Computed values

- Heusler Ga<sub>2</sub>RhLi: DFT (r2SCAN) number of 4d electrons per rhodium atom in filled states 8.5, Rh 4d-band center vs. E<sub>F</sub> (occupied states) -2.78 eV, number of 4s electrons per gallium atom in filled states 1.1, Ga 4s-band center vs. E<sub>F</sub> (occupied states) -7.26 eV, number of 4p electrons per gallium atom in filled states 2.2, Ga 4p-band center vs. E<sub>F</sub> (occupied states) -3.73 eV